DFT results

Q: What does PBEsol give for the (10-11) surface of SrAs2O6 (space group P63/mcm) (5.9 Å film)?
A: The specific surface energy is 0.8 J m⁻².

Q: What does PET-MAD-S 1.6 (machine-learned potential) give for the (1 1 0) face of tetragonal Nb$_3$Ag$_2$ (space group No. 139) (9.5 Å thick layer)?
A: The specific surface energy is 1.8 J m⁻².

Q: What does PBEsol+D3 give for the (1 1 0) face of tetragonal NaAuC$_2$ (space group No. 123) (5.3 Å thick layer) (remark: doubtful: it includes the strain energy of another functional's geometry)?
A: The specific surface energy is 0.4 J m⁻².

Q: What does PET-MAD-S 1.6 (machine-learned potential) give for the (11$\bar{2}$0) face of rhombohedral ZrTiPt$_2$Si$_2$ (space group No. 160) (6.3 Å thick layer)?
A: The specific surface energy is 2.1 J m⁻².

Task: estimate the PBEsol result for the (10$\bar{1}$0) face of hexagonal Ni$_6$Ge$_2$Si (space group No. 189) (22.2 Å thick layer).
Answer: specific surface energy 2.0 J m⁻²

Q: What does HSE06 give for the (1 1 0) face of tetragonal ZrTa$_2$Nb$_3$ (space group No. 123) (4.7 Å thick layer) (remark: doubtful: it includes the strain energy of another functional's geometry)?
A: The specific surface energy is 2.2 J m⁻².

Q: What does PBEsol give for the (0001) surface of Fe3Pt (space group R-3m) (5.2 Å film)?
A: The specific surface energy is 2.4 J m⁻².

Task: estimate the PBEsol result for the (1 0 1) face of tetragonal CrIr (space group No. 123) (4.3 Å thick layer).
Answer: specific surface energy 2.6 J m⁻²

Q: What does r2SCAN give for the (11-20) surface of LaPt2Ga (space group P63/mmc) (10.9 Å film)?
A: The specific surface energy is 1.2 J m⁻².

Task: estimate the HSE06 result for the (1 0 0) face of tetragonal ZrCd (space group No. 129) (9.2 Å thick layer) (remark: doubtful: it includes the strain energy of another functional's geometry).
Answer: specific surface energy 1.5 J m⁻²

Q: What does PBEsol give for the (001) surface of Cs2AgF4 (space group I4/mmm) (14.4 Å film)?
A: The specific surface energy is 0.1 J m⁻².

Task: estimate the r2SCAN result for the (0 1 0) face of orthorhombic FrPbBi (space group No. 44) (7.2 Å thick layer).
Answer: specific surface energy 0.2 J m⁻²